DFT results

| Crystal | Space group | System | Method | Result |
|---|---|---|---|---|
| NiIrGe | P4/nmm | - | PBEsol | volume 13.1 Å³/atom |
| InScO3 | C2/m | +1% biaxial strain in the (010) plane | PET-OMAD-S (machine-learned potential) | volume 12.7 Å³/atom |
| NaYF4 | R-3m | uniaxial strain ∥ [0001]: +1.5% | GW (G₀W₀@PBE) | calculated band gap 10.14 eV |
| LiInI4 | R-3m | - | optB88-vdW | formation energy -1.00 eV/atom |